Computed values

Calculations on a random substitutional alloy of As2S2.833O0.167 [P21/c, No. 14] with r2SCAN+rVV10 yield a formation enthalpy of -0.21 eV atom⁻¹.

With r²SCAN, we obtain for a random substitutional alloy of Ba0.25Sr0.75Cu2O2 [I41/amd, No. 141] a formation enthalpy of -1.51 eV atom⁻¹.

With r2SCAN+rVV10, we obtain for a random alloy of Sb0.75Bi0.25 [R-3m] a formation enthalpy of 0.00 eV atom⁻¹.

With r²SCAN, we obtain for a random substitutional alloy of Cr0.25Mn0.75B4 [Pnnm, No. 58] a formation enthalpy of -0.24 eV atom⁻¹.